DFT results

When cubic Fe$_{4}$C (space group P$\bar{4}$3m, no. 215) is calculated with AM05, the electronic density of states near the Fermi level (within about 0.2 eV) is 1.008 states/eV per atom, the spin polarization around the Fermi energy is -62.64 % and the highest spin magnetic moment among all atomic sites is 2.109 μB.

When Cd2AsI (space group R-3m) (+2% biaxial strain in the (10-10) plane) is calculated with PBEsol, the electronic density of states near the Fermi level (within about 0.2 eV) is 0.236 states/eV per atom, the mean Fermi speed is 6.401 10⁵ m/s, the E(ε) − E(0) is 4.101 meV per atom and the avg. in-plane stress (+ = tension) is 1.323 GPa.

When rhombohedral Os$_{2}$CdZn$_{4}$Ga (space group R$\bar{3}$m, no. 166) is calculated with PBE, the electronic density of states near the Fermi level (within about 0.2 eV) is 0.394 states/eV per atom.

We ran PW91 on trigonal ordered InHf$_{0.5}$Ti$_{0.5}$Si (space group P$\bar{3}$m1, no. 164) and found that its electronic density of states near the Fermi level (within about 0.2 eV) is 0.785 states/eV per atom.

When orthorhombic CoNiCuAl$_{3}$ (space group Amm2, no. 38) is calculated with SCAN, the electronic density of states near the Fermi level (within about 0.2 eV) is 0.398 states/eV per atom.

We ran r2SCAN on TiMoSe2S2 (space group P-6m2) (-1% biaxial strain in the (0001) plane) and found that its electronic density of states near the Fermi level (within about 0.2 eV) is 0.134 states/eV per atom.

We ran LDA on rock-salt InN (space group Fm$\bar{3}$m, no. 225) (remark: doubtful) and found that its electronic density of states near the Fermi level (within about 0.2 eV) is 0.041 states/eV per atom.

We ran PBE on monoclinic AsSb$_{3}$ (space group Cm, no. 8) (-1% (100) biaxial strain) and found that its electronic density of states near the Fermi level (within about 0.2 eV) is 0.117 states/eV per atom.

We ran PBE on dyscrasite (Ag$_{3}$Sb) (space group Pmm2, no. 25) and found that its electronic density of states near the Fermi level (within about 0.2 eV) is 0.300 states/eV per atom and its mean Fermi speed is 8.691 10⁵ m/s.

We ran optB86b-vdW on Cu3Au-type Ni$_{3}$Pt and found that its electronic density of states near the Fermi level (within about 0.2 eV) is 1.652 states/eV per atom, its spin polarization around the Fermi energy is -65.14 %, its Hill shear modulus is 94.16 GPa, its E$_{VRH}$ is 247.1 GPa, its C$_{11}$ is 295.7 GPa and its C$_{12}$ is 181.3 GPa.

When InSrH3 (space group Pm-3m) is calculated with rVV10, the electronic density of states near the Fermi level (within about 0.2 eV) is 0.330 states/eV per atom.

We ran PBE on orthorhombic TiVSiGe (space group Pmm2, no. 25) (+3.6% (001) biaxial strain) and found that its electronic density of states near the Fermi level (within about 0.2 eV) is 0.681 states/eV per atom, its E(ε) − E(0) is 30.32 meV per atom and its avg. in-plane stress (+ = tension) is 8.590 GPa.

When cubic ScCd (space group Pm$\bar{3}$m, no. 221) (lattice parameters set to ScRu values) is calculated with SCAN, the electronic density of states near the Fermi level (within about 0.2 eV) is 0.811 states/eV per atom and the mean Fermi speed is 3.987 10⁵ m/s.

We ran PBEsol on A15 Mo3Os (space group Pm-3n) (+1.2% biaxial strain in the (001) plane) and found that its electronic density of states near the Fermi level (within about 0.2 eV) is 1.035 states/eV per atom, its E(ε) − E(0) is 8.087 meV per atom and its avg. in-plane stress (+ = tension) is 6.867 GPa.

When trigonal Bi$_{2}$SbS$_{3}$ (space group P$\bar{3}$m1, no. 164) (lattice parameters set to Bi$_{2}$SbSe$_{3}$ values) is calculated with WC, the electronic density of states near the Fermi level (within about 0.2 eV) is 0.617 states/eV per atom.

When orthorhombic RuVO$_{4}$ (space group Cmmm, no. 65) is calculated with BLYP, the electronic density of states near the Fermi level (within about 0.2 eV) is 0.569 states/eV per atom.